bilayer of PtSSe (Se-Pt-S from the bottom) on PtSSe (S-Pt-Se from the bottom) in AbC AcB stacking, sites lettered from the bottom, anions in capitals
functional: HSE06 on r²SCAN+rVV10 geometries
remark: not checked against measurements
VBM relative to the vacuum level above (at 0.23 of the way from Γ to K): -6.565 eV
contribution of layer 1 from the bottom to the valence band maximum: 52 %
contribution of layer 2 from the bottom to the valence band maximum: 48 %
E_CBM − E_vac(top) at 0.50 of the way from Γ to M: -4.836 eV
layer-resolved CBM weight (layer 1, numbered bottom to top): 45 %
layer-resolved CBM weight (layer 2, numbered bottom to top): 55 %

heterobilayer with PtSe2 on top of polar CuBiP2S6, √3×√3 on 1×1 cells, rotated by 30°, the polar layer strained to fit, the polar layer's dipole away from PtSe2, which lies on its side without the Cu
functional: rev-vdW-DF2
remark: not checked against measurements
valence band maximum with respect to the top-surface vacuum level: -5.859 eV
CB edge position vs. top vacuum level: -4.614 eV

antiparallel bilayer in AbC BaC stacking made of CdI2-type ZnBr2 lying on PtSe2, sites lettered from the bottom, anions in capitals, strained to a common lattice
functional: DFT (LDA)
remark: not checked against measurements
valence band maximum with respect to the top-surface vacuum level: -5.732 eV
CB edge position vs. top vacuum level: -4.332 eV

bilayer of MoSiGeN4 (N-Ge-N-Mo-N-Si-N from the bottom) on MoSi2N4 in AbBcBbA CaAbAaC stacking, sites lettered from the bottom, anions in capitals, strained to a common lattice
functional: HSE06 on r²SCAN+rVV10 geometries
remark: not checked against measurements
valence-band maximum (VBM) at Γ vs. vacuum above the slab: -5.274 eV
contribution of layer 1 from the bottom to the valence band maximum: 98 %
contribution of layer 2 from the bottom to the valence band maximum: 2 %
vacuum-aligned CBM at K (top-side vacuum reference): -3.625 eV
layer-resolved CBM weight (layer 1, numbered bottom to top): 0.00 %
layer-resolved CBM weight (layer 2, numbered bottom to top): 100 %

SnSe2 under ZrSSe (S-Zr-Se from the bottom), AbC AcB-stacked bilayer, sites lettered from the bottom, anions in capitals, strained to a common lattice
functional: optB86b-vdW
remark: not checked against measurements
valence band maximum with respect to the top-surface vacuum level: -6.028 eV
CB edge position vs. top vacuum level: -5.441 eV

bilayer of GaSe-type Ga2SSe (S-Ga-Ga-Se from the bottom) in AbbA CbbC stacking, sites lettered from the bottom, anions in capitals
functional: DFT (LDA)
remark: not checked against measurements
valence band maximum with respect to the top-surface vacuum level: -5.604 eV
CB edge position vs. top vacuum level: -3.907 eV

bilayer of H-WSTe (S-W-Te from the bottom) in AbA BcB stacking, sites lettered from the bottom, anions in capitals
functional: optB86b-vdW
remark: not checked against measurements; rough, as the gap is nearly or fully closed
valence band maximum with respect to the top-surface vacuum level: -3.351 eV
CB edge position vs. top vacuum level: -3.205 eV

a bilayer of MoSiGeN4 (N-Si-N-Mo-N-Ge-N from the bottom) on MoSiGeN4 (N-Ge-N-Mo-N-Si-N from the bottom) in AbBcBbA BaAcAaB stacking, sites lettered from the bottom, anions in capitals
functional: HSE06 on r²SCAN+rVV10 geometries
remark: not checked against measurements
valence-band maximum (VBM) at Γ vs. vacuum above the slab: -6.143 eV
contribution of layer 1 from the bottom to the valence band maximum: 50 %
contribution of layer 2 from the bottom to the valence band maximum: 50 %
vacuum-aligned CBM at K (top-side vacuum reference): -4.295 eV
layer-resolved CBM weight (layer 1, numbered bottom to top): 50 %
layer-resolved CBM weight (layer 2, numbered bottom to top): 50 %

AbbA BaC structure of the antiparallel (AP) bilayer with MgCl2 above GaS, sites lettered from the bottom, anions in capitals, strained to a common lattice
functional: optB86b-vdW
remark: not checked against measurements
valence band maximum with respect to the top-surface vacuum level: -6.279 eV
CB edge position vs. top vacuum level: -3.805 eV

vertically stacked bilayer of PtSSe over PtSe2 (PtSSe ordered Se-Pt-S from below) in AbC AbC stacking, sites lettered from the bottom, anions in capitals, strained to a common lattice
functional: rev-vdW-DF2
remark: not checked against measurements
valence band maximum with respect to the top-surface vacuum level: -5.918 eV
CB edge position vs. top vacuum level: -5.409 eV

a parallel bilayer of WSi2N4 in AbBcBbA BcCaCcB stacking, at -4% biaxial strain, sites lettered from the bottom, anions in capitals
functional: DFT (LDA)
remark: not checked against measurements
valence band maximum with respect to the top-surface vacuum level: -5.820 eV
CB edge position vs. top vacuum level: -3.385 eV